First-principles data

Ag2HgSnTe3S (Cm), Ag vacancy; HSE; (0/−1) CTL above the VBM 0.03 eV; (0/−1) CTL below the CBM 0.52 eV
Zn2Ti3O8 (P4332), F on O's site, site 24e at 0.11 0.14 0.39; r²SCAN with HSE06 band edges (remark: further charges may be stable); number of unpaired electrons (q = +1) 0.00; number of unpaired electrons (q = 0) 1